Formula & Space group & Case & Functional & Remark & Result \\
\hline
zinc-blende indium monophosphide & - & substitutional selenium on the phosphorus site (Se_{P}), in its lowest form at each charge & DFT-HSE06 & - & V_rel (q = +1, EF = VBM) 8.7 Å^3; relaxation volume (charge state +1, electron reservoir at the CBM) 22.9 Å^3; strain derivative of the defect formation energy, dE_f/dε, for biaxial tension in the (001) plane, q = +1, EF at the VBM -35 meV/%; first derivative of the defect formation energy with respect to tensile strain, [110] uniaxial stress, q = +1, Fermi level pinned at the top of the valence band -17 meV/% \\
zinc-blende GaP & F-43m & Re on Ga's site, in its lowest form at each charge & DFT-HSE06 & not checked against measurements & Ω_rel at q = 0 -1.8 Å^3; rate of change of formation energy with (001) in-plane biaxial tensile strain at charge 0 12 meV/%; slope of defect formation energy vs. axial tensile strain, uniaxial stress in the [110] direction, q = 0 6 meV/% \\
ZB gallium monoarsenide & - & substitutional zirconium on the gallium site (Zr_{Ga}), in its lowest form at each charge & DFT-r2SCAN & - & Ω_rel at q = 0 14.1 Å^3; minimum dE_f/dε over defect orientations for biaxial tensile strain in the (001) plane, charge state 0 -88 meV/%; largest (most positive or least negative) strain derivative of the formation energy among defect orientations, (001) biaxial tension, q = 0 -44 meV/%; lowest slope of formation energy vs. tensile strain among defect orientations, uniaxial stress along [110], charge 0 -43 meV/%; highest slope of formation energy vs. tensile strain among defect orientations, uniaxial stress along [110], charge 0 -21 meV/% \\
scandium trialuminide & No. 221 & W replacing Al at the coherent twin interface with (111) twin plane, a mirror twin & r2SCAN (VASP) & - & defect relaxation volume away from the fault, in the bulk-like region 2.6 Å^3 \\
monoclinic hafnium(IV) oxide & - & pair made of substitutional indium on the hafnium site and substitutional titanium on the hafnium site (In_{Hf}–Ti_{Hf}), in its lowest form at each charge & DFT-r2SCAN & the pair may not be bound; not checked against measurements & V_rel (q = -2, EF = VBM) 4.1 Å^3; relaxation volume (charge state -2, electron reservoir at the CBM) 2.4 Å^3 \\
zinc-blende aluminium arsenide & - & pair made of substitutional tellurium on the arsenic site and an aluminum monovacancy (Te_{As}–V_{Al}), in its lowest form at each charge & DFT-r2SCAN & not checked against measurements & V_rel (q = -2, EF = VBM) -1.2 Å^3; relaxation volume (charge state -2, electron reservoir at the CBM) 5.1 Å^3; strain derivative of the defect formation energy, dE_f/dε, for biaxial tension in the (001) plane, q = -2, EF at the VBM 6 meV/%; rate of change of the formation energy with uniaxial-stress tensile strain along [110], q = -2, Fermi energy at the valence band edge, lowest value over orientations -4 meV/%; formation energy change per unit tensile strain under [110] uniaxial stress, highest value over orientations, q = -2, EF at the valence band maximum 10 meV/% \\
A-type lanthanum sesquioxide & - & pair made of substitutional hafnium on the lanthanum site and substitutional hafnium on the lanthanum site (Hf_{La}–Hf_{La}), in its lowest form at each charge & HSEsol & not checked against measurements & Ω_rel at q = 0 -5.4 Å^3; rate of change of formation energy with (001) in-plane biaxial tensile strain at charge 0 231 meV/%; lowest slope of formation energy vs. tensile strain among defect orientations, uniaxial stress along [100], charge 0 -43 meV/%; highest slope of formation energy vs. tensile strain among defect orientations, uniaxial stress along [100], charge 0 91 meV/% \\
wurtzite ZnO & P63mc & Pd on Zn's site, in its lowest form at each charge & DFT-HSE06 & not checked against measurements & V_rel (q = +1, EF = VBM) 6.9 Å^3; relaxation volume (charge state +1, electron reservoir at the CBM) 9.5 Å^3; strain derivative of the defect formation energy, dE_f/dε, for biaxial tension in the (001) plane, q = +1, EF at the VBM -85 meV/%; first derivative of the defect formation energy with respect to tensile strain, [100] uniaxial stress, q = +1, Fermi level pinned at the top of the valence band -24 meV/% \\
diamond cubic Si & Fd-3m & Au on Si's site next to Te on Si's site, in its lowest form at each charge & DFT-r2SCAN & the spin is unsure & V_rel (q = +1, EF = VBM) 16.3 Å^3; relaxation volume (charge state +1, electron reservoir at the CBM) 13.5 Å^3; (dE_f/dε_∥)_min over orientations, (001) biaxial strain, tension positive, q = +1, EF = E_VBM -213 meV/%; largest (most positive) strain derivative of the formation energy among defect orientations, (001) biaxial tension, charge state +1, Fermi level at the valence band maximum -81 meV/%; rate of change of the formation energy with uniaxial-stress tensile strain along [110], q = +1, Fermi energy at the valence band edge, lowest value over orientations -134 meV/%; formation energy change per unit tensile strain under [110] uniaxial stress, highest value over orientations, q = +1, EF at the valence band maximum 14 meV/% \\
alpha-aluminum(III) oxide & No. 167 & silver in an interstitial position (Ag_{i}), in its lowest form at each charge & DFT-HSE06 & the same atoms are lower as another defect; not checked against measurements & V_rel (q = +1, EF = VBM) 18.5 Å^3; relaxation volume (charge state +1, electron reservoir at the CBM) 26.7 Å^3; strain derivative of the defect formation energy, dE_f/dε, for biaxial tension in the (001) plane, q = +1, EF at the VBM -273 meV/%; first derivative of the defect formation energy with respect to tensile strain, [100] uniaxial stress, q = +1, Fermi level pinned at the top of the valence band -96 meV/% \\
hafnon (hafnium(IV) silicate) & - & pair made of substitutional fluorine on the oxygen site and a silicon antisite on the hafnium site (F_{O}–Si_{Hf}), in its lowest form at each charge & DD-r2SCAN & not checked against measurements & Ω_rel at q = 0 2.1 Å^3 \\
monoclinic ZrO2 & P21/c & Cl on O's site next to Si on Zr's site, in its lowest form at each charge & DFT-r2SCAN & not checked against measurements & V_rel (q = -1, EF = VBM) 6.4 Å^3; relaxation volume (charge state -1, electron reservoir at the CBM) 6.3 Å^3; strain derivative of the defect formation energy, dE_f/dε, for biaxial tension in the (001) plane, q = -1, EF at the VBM -81 meV/%; first derivative of the defect formation energy with respect to tensile strain, [100] uniaxial stress, q = -1, Fermi level pinned at the top of the valence band -39 meV/% \\
wurtzite aluminium nitride & No. 186 & pair made of substitutional sulfur on the nitrogen site and substitutional sulfur on the nitrogen site (S_{N}–S_{N}), in its lowest form at each charge & DFT-r2SCAN & not checked against measurements & Ω_rel at q = 0 28.7 Å^3; rate of change of formation energy with (001) in-plane biaxial tensile strain at charge 0 -468 meV/%; lowest slope of formation energy vs. tensile strain among defect orientations, uniaxial stress along [100], charge 0 -204 meV/%; highest slope of formation energy vs. tensile strain among defect orientations, uniaxial stress along [100], charge 0 -136 meV/% \\
trinickel aluminide & No. 221 & helium in an interstitial position (He_{i}), most stable site, He next to 6 Ni & DFT-r2SCAN & run without spin, though r2SCAN would give the crystal moments; rough, from a coarse k-mesh & trace of the relaxation volume tensor 7.4 Å^3 \\
cubic boron monoarsenide & - & potassium in an interstitial position (K_{i}), in the lowest form on its migration path & DFT-PBEsol & not checked against measurements & V_rel (q = +1, EF = VBM) 30.0 Å^3; relaxation volume (charge state +1, electron reservoir at the CBM) 28.9 Å^3 \\
sphalerite zinc monoselenide & - & substitutional gold on the zinc site (Au_{Zn}), in its lowest form at each charge & DFT-r2SCAN & not checked against measurements & V_rel (q = -1, EF = VBM) 5.6 Å^3; relaxation volume (charge state -1, electron reservoir at the CBM) -4.9 Å^3; strain derivative of the defect formation energy, dE_f/dε, for biaxial tension in the (001) plane, q = -1, EF at the VBM -19 meV/%; first derivative of the defect formation energy with respect to tensile strain, [110] uniaxial stress, q = -1, Fermi level pinned at the top of the valence band -10 meV/% \\
boron nitride & No. 216 & gallium in an interstitial position (Ga_{i}), in the lowest form on its migration path & DFT-r2SCAN & a rival form or path lies close; not checked against measurements & V_rel (q = +1, EF = VBM) 21.0 Å^3; relaxation volume (charge state +1, electron reservoir at the CBM) 21.6 Å^3 \\
rutile germanium(IV) oxide & No. 136 & pair made of substitutional aluminum on the germanium site and substitutional gallium on the germanium site (Al_{Ge}–Ga_{Ge}), in its lowest form at each charge & DFT-HSE06 & not checked against measurements & Ω_rel at q = 0 4.1 Å^3 \\
diamond-cubic germanium & - & pair made of substitutional bismuth and substitutional nitrogen (Bi_{Ge}–N_{Ge}), in its lowest form at each charge & DD-r2SCAN & - & Ω_rel at q = 0 -7.2 Å^3; rate of change of formation energy with (001) in-plane biaxial tensile strain at charge 0 43 meV/%; lowest slope of formation energy vs. tensile strain among defect orientations, uniaxial stress along [110], charge 0 -41 meV/%; highest slope of formation energy vs. tensile strain among defect orientations, uniaxial stress along [110], charge 0 83 meV/% \\
beta-trisilicon tetranitride & - & pair made of substitutional titanium on the silicon site and hydrogen in an interstitial position (Ti_{Si}–H_{i}), in its lowest form at each charge & DD-r2SCAN & not checked against measurements & V_rel (q = +1, EF = VBM) 8.7 Å^3; relaxation volume (charge state +1, electron reservoir at the CBM) 11.0 Å^3; strain derivative of the defect formation energy, dE_f/dε, for biaxial tension in the (001) plane, q = +1, EF at the VBM -216 meV/%; rate of change of the formation energy with uniaxial-stress tensile strain along [100], q = +1, Fermi energy at the valence band edge, lowest value over orientations -90 meV/%; formation energy change per unit tensile strain under [100] uniaxial stress, highest value over orientations, q = +1, EF at the valence band maximum -45 meV/% \\
beta-gallium sesquioxide & - & pair made of substitutional calcium on the gallium site and substitutional iron on the gallium site (Ca_{Ga}–Fe_{Ga}), in its lowest form at each charge & DFT-r2SCAN & not checked against measurements & V_rel (q = +1, EF = VBM) 8.0 Å^3; relaxation volume (charge state +1, electron reservoir at the CBM) 15.2 Å^3 \\
AlTiN2 & No. 141 & iodine interstitial migration, at rest I takes a site of N and pushes that atom out, at the highest saddle for diffusion within the (001) plane, I next to 4 N and 3 Al and 4 Ti, host N displaced off the lattice sites & DFT-r2SCAN & rough, from a coarse k-mesh & trace of the relaxation volume tensor 40.5 Å^3 \\
zinc-blende gallium(III) antimonide & - & antimony antisite on the gallium site (Sb_{Ga}), in its lowest form at each charge & DFT-HSE06 & not checked against measurements & Ω_rel at q = 0 24.1 Å^3; rate of change of formation energy with (001) in-plane biaxial tensile strain at charge 0 -93 meV/%; slope of defect formation energy vs. axial tensile strain, uniaxial stress in the [110] direction, q = 0 -45 meV/% \\
HfZrO4 & Pc & La on Zr's site next to W on Hf's site, an ordered alloy, in its lowest form at each charge & DD-r2SCAN & not checked against measurements & V_rel (q = +1, EF = VBM) 9.5 Å^3; relaxation volume (charge state +1, electron reservoir at the CBM) 11.7 Å^3; strain derivative of the defect formation energy, dE_f/dε, for biaxial tension in the (001) plane, q = +1, EF at the VBM -199 meV/%; first derivative of the defect formation energy with respect to tensile strain, [100] uniaxial stress, q = +1, Fermi level pinned at the top of the valence band -90 meV/% \\